Simulation summary

Calculations on an isolated pair of neutral P and S atoms (lowest electronic state found, relative to the separate atoms) with scalar-relativistic CCSD(T) (remark: not checked against measurements) yield an interaction energy at a separation of 0.9 Å of 100.8 eV, an interaction energy at a separation of 1 Å of 66.93 eV, an interaction energy at a separation of 1.1 Å of 42.24 eV, an interaction energy at a separation of 1.2 Å of 24.83 eV, an interaction energy at a separation of 1.3 Å of 13.17 eV and an interaction energy at a separation of 1.4 Å of 5.645 eV.
Calculations on a free pair of neutral sodium and krypton atoms (lowest electronic state found, relative to the separated-atom limit) with scalar-relativistic CCSD(T) (remark: not checked against measurements) yield an interaction energy at a separation of 1.1 Å of 53.69 eV, an interaction energy at a separation of 1.2 Å of 38.72 eV, an interaction energy at a separation of 1.3 Å of 28.02 eV, an interaction energy at a separation of 1.4 Å of 20.12 eV, an interaction energy at a separation of 1.5 Å of 14.29 eV and an interaction energy at a separation of 1.6 Å of 10.07 eV.
Calculations on an isolated pair of neutral F and Zn atoms (lowest electronic state found, relative to the separate atoms) with scalar-relativistic ωB97M-V (remark: not checked against measurements) yield an interaction energy at a separation of 1 Å of 35.55 eV, an interaction energy at a separation of 1.1 Å of 19.20 eV, an interaction energy at a separation of 1.2 Å of 9.359 eV, an interaction energy at a separation of 1.3 Å of 3.564 eV, an interaction energy at a separation of 1.4 Å of 0.243 eV and an interaction energy at a separation of 1.5 Å of -1.580 eV.
Calculations on an isolated pair of neutral B and Ga atoms (lowest electronic state found, relative to the separate atoms) with scalar-relativistic Hartree-Fock (remark: not checked against measurements) yield an interaction energy at a separation of 0.8 Å of 69.04 eV, an interaction energy at a separation of 0.9 Å of 45.02 eV, an interaction energy at a separation of 1 Å of 30.16 eV, an interaction energy at a separation of 1.1 Å of 20.40 eV, an interaction energy at a separation of 1.2 Å of 13.63 eV and an interaction energy at a separation of 1.3 Å of 8.492 eV.
Calculations on a free pair of neutral boron and rhodium atoms (lowest electronic state found, relative to the separated-atom limit) with scalar-relativistic ωB97M-V (remark: not checked against measurements) yield an interaction energy at a separation of 0.9 Å of 49.03 eV, an interaction energy at a separation of 1 Å of 25.41 eV, an interaction energy at a separation of 1.1 Å of 11.78 eV, an interaction energy at a separation of 1.2 Å of 3.845 eV, an interaction energy at a separation of 1.3 Å of -0.766 eV and an interaction energy at a separation of 1.4 Å of -3.373 eV.
With scalar-relativistic Hartree-Fock, we obtain for a free pair of neutral germanium and thallium atoms (lowest electronic state found, relative to the separated-atom limit) (remark: not checked against measurements; lacks spin-orbit coupling, which matters here) an interaction energy at a separation of 1.1 Å of 139.2 eV, an interaction energy at a separation of 1.2 Å of 88.56 eV, an interaction energy at a separation of 1.3 Å of 57.17 eV, an interaction energy at a separation of 1.4 Å of 37.35 eV, an interaction energy at a separation of 1.5 Å of 24.62 eV and an interaction energy at a separation of 1.6 Å of 16.31 eV.
With scalar-relativistic PBE0, we obtain for a free pair of neutral neon and rubidium atoms (lowest electronic state found, relative to the separated-atom limit) (remark: not checked against measurements) an interaction energy at a separation of 1.8 Å of 3.751 eV, an interaction energy at a separation of 2 Å of 1.736 eV, an interaction energy at a separation of 2.2 Å of 0.805 eV, an interaction energy at a separation of 2.4 Å of 0.383 eV, an interaction energy at a separation of 2.6 Å of 0.192 eV and an interaction energy at a separation of 2.8 Å of 0.105 eV.
With scalar-relativistic r2SCAN, we obtain for a free pair of neutral lithium and chromium atoms (lowest electronic state found, relative to the separated-atom limit) (remark: not checked against measurements) an interaction energy at a separation of 0.07 Å of 9108.7 eV, an interaction energy at a separation of 0.1 Å of 5382.8 eV, an interaction energy at a separation of 0.125 Å of 3792.6 eV, an interaction energy at a separation of 0.15 Å of 2810.2 eV, an interaction energy at a separation of 0.2 Å of 1679.9 eV and an interaction energy at a separation of 0.25 Å of 1064.8 eV.
With scalar-relativistic CCSD(T), we obtain for a free pair of neutral potassium and selenium atoms (lowest electronic state found, relative to the separated-atom limit) (remark: not checked against measurements) an interaction energy at a separation of 0.4 Å of 2322.7 eV, an interaction energy at a separation of 0.45 Å of 1692.7 eV, an interaction energy at a separation of 0.5 Å of 1218.6 eV, an interaction energy at a separation of 0.6 Å of 678.4 eV, an interaction energy at a separation of 0.7 Å of 415.3 eV and an interaction energy at a separation of 0.8 Å of 270.8 eV.
With scalar-relativistic MP2, we obtain for a free pair of neutral cobalt and xenon atoms (lowest electronic state found, relative to the separated-atom limit) (remark: not checked against measurements; far from CCSD(T), as second order isn't enough) an interaction energy at a separation of 1.5 Å of 16.45 eV, an interaction energy at a separation of 1.6 Å of 9.946 eV and an interaction energy at a separation of 1.8 Å of 3.185 eV.
With scalar-relativistic ωB97M-V, we obtain for an isolated pair of neutral Mg and Rb atoms (lowest electronic state found, relative to the separate atoms) (remark: not checked against measurements) an interaction energy at a separation of 1.8 Å of 7.939 eV, an interaction energy at a separation of 2 Å of 5.014 eV, an interaction energy at a separation of 2.2 Å of 3.345 eV, an interaction energy at a separation of 2.4 Å of 2.207 eV, an interaction energy at a separation of 2.6 Å of 1.414 eV and an interaction energy at a separation of 2.8 Å of 0.870 eV.
Calculations on a free pair of neutral arsenic and strontium atoms (lowest electronic state found, relative to the separated-atom limit) with scalar-relativistic r2SCAN (remark: not checked against measurements) yield an interaction energy at a separation of 0.7 Å of 620.7 eV, an interaction energy at a separation of 0.8 Å of 375.0 eV, an interaction energy at a separation of 0.9 Å of 239.9 eV, an interaction energy at a separation of 1 Å of 158.7 eV, an interaction energy at a separation of 1.1 Å of 106.4 eV and an interaction energy at a separation of 1.2 Å of 71.32 eV.
Calculations on a free pair of neutral krypton and lead atoms (lowest electronic state found, relative to the separated-atom limit) with scalar-relativistic LDA (remark: not checked against measurements) yield an interaction energy at a separation of 0.8 Å of 678.1 eV, an interaction energy at a separation of 0.9 Å of 420.2 eV and an interaction energy at a separation of 1 Å of 266.4 eV.
With scalar-relativistic PBE0, we obtain for a free pair of neutral niobium and lutetium atoms (lowest electronic state found, relative to the separated-atom limit) (remark: not checked against measurements) an interaction energy at a separation of 0.8 Å of 578.2 eV, an interaction energy at a separation of 0.9 Å of 347.5 eV, an interaction energy at a separation of 1 Å of 210.5 eV, an interaction energy at a separation of 1.1 Å of 129.5 eV, an interaction energy at a separation of 1.2 Å of 80.94 eV and an interaction energy at a separation of 1.3 Å of 50.96 eV.
With scalar-relativistic CCSD(T), we obtain for a free pair of neutral molybdenum and lutetium atoms (lowest electronic state found, relative to the separated-atom limit) (remark: not checked against measurements) an interaction energy at a separation of 1.5 Å of 17.24 eV, an interaction energy at a separation of 1.6 Å of 9.820 eV and an interaction energy at a separation of 2.2 Å of -1.081 eV.
With scalar-relativistic PBE0, we obtain for an isolated pair of neutral Mo and Pb atoms (lowest electronic state found, relative to the separate atoms) (remark: not checked against measurements; lacks spin-orbit coupling, which matters here) an interaction energy at a separation of 1.8 Å of 10.46 eV, an interaction energy at a separation of 2 Å of 3.462 eV, an interaction energy at a separation of 2.2 Å of 0.508 eV, an interaction energy at a separation of 2.4 Å of -0.608 eV and an interaction energy at a separation of 2.6 Å of -1.197 eV.
With scalar-relativistic LDA, we obtain for an isolated pair of neutral Mg and Br atoms (lowest electronic state found, relative to the separate atoms) (remark: not checked against measurements) an interaction energy at a separation of 2 Å of -2.358 eV and an interaction energy at a separation of 2.2 Å of -3.115 eV.
Calculations on a free pair of neutral argon and cadmium atoms (lowest electronic state found, relative to the separated-atom limit) with scalar-relativistic Hartree-Fock (remark: not checked against measurements) yield an interaction energy at a separation of 3.5 Å of 0.119 eV.
With scalar-relativistic Hartree-Fock, we obtain for a free pair of neutral nickel and platinum atoms (lowest electronic state found, relative to the separated-atom limit) (remark: not checked against measurements; lacks spin-orbit coupling, which matters here) an interaction energy at a separation of 1.6 Å of 11.48 eV, an interaction energy at a separation of 1.8 Å of 4.372 eV and an interaction energy at a separation of 2 Å of 1.354 eV.
Calculations on an isolated pair of neutral F and Fe atoms (lowest electronic state found, relative to the separate atoms) with scalar-relativistic PBE0 (remark: not checked against measurements) yield an interaction energy at a separation of 1.5 Å of -3.360 eV.
Calculations on a free pair of neutral helium and tungsten atoms (lowest electronic state found, relative to the separated-atom limit) with scalar-relativistic PBE0 (remark: not checked against measurements) yield an interaction energy at a separation of 0.1 Å of 9149.6 eV, an interaction energy at a separation of 0.125 Å of 6258.1 eV, an interaction energy at a separation of 0.15 Å of 4476.4 eV, an interaction energy at a separation of 0.2 Å of 2482.8 eV, an interaction energy at a separation of 0.25 Å of 1504.6 eV and an interaction energy at a separation of 0.3 Å of 981.2 eV.
With scalar-relativistic PBE0, we obtain for an isolated pair of neutral La and Ir atoms (lowest electronic state found, relative to the separate atoms) (remark: not checked against measurements; lacks spin-orbit coupling, which matters here) an interaction energy at a separation of 1.8 Å of -1.917 eV and an interaction energy at a separation of 2 Å of -5.867 eV.
Calculations on a free pair of neutral rhenium and lead atoms (lowest electronic state found, relative to the separated-atom limit) with scalar-relativistic r2SCAN (remark: not checked against measurements; lacks spin-orbit coupling, which matters here) yield an interaction energy at a separation of 1.2 Å of 149.1 eV, an interaction energy at a separation of 1.3 Å of 98.37 eV, an interaction energy at a separation of 1.4 Å of 65.29 eV, an interaction energy at a separation of 1.5 Å of 42.91 eV, an interaction energy at a separation of 1.6 Å of 28.15 eV and an interaction energy at a separation of 1.8 Å of 10.78 eV.
With scalar-relativistic r2SCAN, we obtain for an isolated pair of neutral N and As atoms (lowest electronic state found, relative to the separate atoms) (remark: not checked against measurements) an interaction energy at a separation of 0.4 Å of 920.6 eV, an interaction energy at a separation of 0.45 Å of 654.9 eV, an interaction energy at a separation of 0.5 Å of 477.0 eV, an interaction energy at a separation of 0.6 Å of 269.1 eV, an interaction energy at a separation of 0.7 Å of 162.1 eV and an interaction energy at a separation of 0.8 Å of 99.52 eV.